First-principles data

CuAl3As2Se2 [P-4m2] by r2SCAN+rVV10 → ρ 4.27 g cm⁻³, formation energy with respect to competing phases 10 meV atom⁻¹, atomisation energy per atom 4.02 eV atom⁻¹
Cu3Ir3S8 [R-3m] by DFT (r2SCAN) → ρ 7.16 g cm⁻³, formation energy with respect to competing phases 44 meV atom⁻¹, atomisation energy per atom 4.47 eV atom⁻¹, total density of states (TDOS) at EF 0.62 per eV per atom
Th2Al [I4/mcm] by DFT (r2SCAN) → ρ 9.63 g cm⁻³, formation energy with respect to competing phases -6 meV atom⁻¹, atomisation energy per atom 5.41 eV atom⁻¹, total density of states (TDOS) at EF 0.95 per eV per atom; vs experiment: density 9.67 g/cm³
LuScRu2 [Fm-3m] by DFT (PBEsol) → ρ 10.43 g cm⁻³, formation energy with respect to competing phases 16 meV atom⁻¹, total density of states (TDOS) at EF 0.95 per eV per atom
Ce3Pd3Bi4 [I-43d] by r2SCAN+rVV10 → ρ 10.34 g cm⁻³, formation energy with respect to competing phases 12 meV atom⁻¹, atomisation energy per atom 4.54 eV atom⁻¹, total density of states (TDOS) at EF 0.86 per eV per atom
Co11Ga24P [I4/mmm] by DFT (r2SCAN) → ρ 7.31 g cm⁻³, formation energy with respect to competing phases 94 meV atom⁻¹, atomisation energy per atom 3.56 eV atom⁻¹, total density of states (TDOS) at EF 0.45 per eV per atom
Ti4InN2 [Cmcm] by DFT (r2SCAN) → ρ 5.99 g cm⁻³, formation energy with respect to competing phases 120 meV atom⁻¹, atomisation energy per atom 5.58 eV atom⁻¹, total density of states (TDOS) at EF 0.46 per eV per atom
La7InAl7TiO24 [P1] by r2SCANh → ρ 6.35 g cm⁻³, formation energy with respect to competing phases 97 meV atom⁻¹
Gd12Ta3NbO28 [C2/m] by DFT (r2SCAN) → ρ 8.29 g cm⁻³, formation energy with respect to competing phases 15 meV atom⁻¹, atomisation energy per atom 7.19 eV atom⁻¹
Ca2Bi2O5 [P-1] by DFT (r2SCAN) → ρ 6.43 g cm⁻³, formation energy with respect to competing phases 7 meV atom⁻¹, atomisation energy per atom 4.71 eV atom⁻¹; vs experiment: density 6.468 g/cm³ (from XRD lattice parameters)
lautite (CuAsS) by r2SCAN+rVV10 → ρ 4.96 g cm⁻³, formation energy with respect to competing phases -10 meV atom⁻¹, atomisation energy per atom 3.66 eV atom⁻¹; vs experiment: CuAsS (lautite, Pna21): density 4.9 g/cm³ (measured)
RuBe8Ge3Si4P16 [I-4] by DFT (r2SCAN) → ρ 3.05 g cm⁻³, formation energy with respect to competing phases 60 meV atom⁻¹, atomisation energy per atom 4.15 eV atom⁻¹
Dy2Sc3S6 [C2/m] by DFT (r2SCAN) → ρ 4.78 g cm⁻³, formation energy with respect to competing phases 2 meV atom⁻¹, total density of states (TDOS) at EF 0.42 per eV per atom
cubic BaCl2 by r2SCAN+rVV10 → ρ 3.57 g cm⁻³, atomisation energy per atom 4.63 eV atom⁻¹; vs experiment: BaCl2 (Pnma): density 3.85 g/cm³, cohesive energy 312.1 kcal/mol (298 K)
HoRuGe [Pnma] by DFT (r2SCAN) → ρ 10.23 g cm⁻³, formation energy with respect to competing phases 49 meV atom⁻¹, total density of states (TDOS) at EF 0.75 per eV per atom
Ca3NBr3 [P21/m] by DFT (r2SCAN) → ρ 3.56 g cm⁻³, formation energy with respect to competing phases 27 meV atom⁻¹, atomisation energy per atom 4.05 eV atom⁻¹